Calculated properties

Compound & Symmetry & Theory & Compression modulus [GPa] \\
\hline
orthorhombic ordered Mg0.5Zn0.5Al2O4 & Amm2 & PBEsol & 212 \\
CdZnSiO4 & P2/m & PBEsol & 195 \\
hexagonal Hf3Pd3BiSb2 (hafnium palladium bismuth antimonide) & P-62m & PET-OMat-S (machine-learned potential) & 119 \\
Sc3RhNi2Sn3 & P-62m & PBEsol & 120 \\
orthorhombic TiV5 intermetallic & Cmmm & MEAM (force field) & 148 \\
BaSrPo2 & P4/mmm & PBEsol+D3 & 35 \\
rhombohedral Mn3Cr7FeSi5 (manganese chromium iron silicide) & R3m & MACE-MPA-0 (machine-learned potential) & 156 \\
Fe2Si3Ge5As3P5 & P1 & PET-OMat-S (machine-learned potential) & 89 \\
chalcopyrite cadmium germanium phosphide & - & PBEsol & 75 \\
rhombohedral V2Mn3CoSi2 (vanadium manganese cobalt silicide) & R3m & PET-OMat-S (machine-learned potential) & 228 \\
monoclinic GaAlS2Se & Cm & PBEsol & 32 \\
triclinic ordered Y2Si0.75Ge1.25O7 & P1 & SevenNet-0+D3(BJ) (machine-learned potential) & 140 \\
orthorhombic BaTaNO2 & Imma & MACE-MPA-0 (machine-learned potential) & 170 \\
Ga3NAsSb & Imm2 & SevenNet-0 (machine-learned potential) & 52 \\
orthorhombic Co5GaB2 (cobalt gallium boride) & Immm & PBEsol & 239 \\
cubic BaSrNiSbO6 & F-43m & PBEsol & 157 \\
In3GaAl4As8 & Pm & PET-MAD-S 1.6 (machine-learned potential) & 62 \\
orthorhombic Nb5VIrAu intermetallic & Pmm2 & PBEsol & 221 \\
orthorhombic Hf6ReW2Pt3 intermetallic & Cmmm & PET-OMat-S (machine-learned potential) & 179 \\
orthorhombic ordered Mo0.5W2.5Al4 & Cmmm & PET-MAD-S 1.6 (machine-learned potential) & 162 \\
cubic SrCa3Pt intermetallic & Pm-3m & MACE-MPA-0 (machine-learned potential) & 28 \\
tetragonal Y3Fe4B4C3 & I4/mmm & PBEsol & 178 \\
cubic ordered Li2Te0.75S0.25 & Pm-3m & PET-OMat-S (machine-learned potential) & 30 \\
Ag2HgSiS3Se & Cm & PET-MAD-S 1.6 (machine-learned potential) & 50 \\
Pd7Cu2 & P-31m & SevenNet-l3i5 (machine-learned potential) & 163 \\
inverse Heusler Fe2NiGa & - & SevenNet-0 (machine-learned potential) & 146 \\
tetragonal TaPt14Cu intermetallic & P4/mmm & PET-OMat-S (machine-learned potential) & 239 \\
tetragonal TaRuCo2 intermetallic & I4/mmm & PBEsol & 281 \\
orthorhombic MgScZn3 intermetallic & Cmcm & PBEsol & 73 \\
triclinic Pt6Ag3AuCu4 intermetallic & P1 & EAM (force field) & 198 \\
monoclinic YScO4 (yttrium scandium oxide) & Cm & PBEsol & 170 \\
tetragonal Co5CuGa4 intermetallic & P4/mmm & MACE-MPA-0 (machine-learned potential) & 179 \\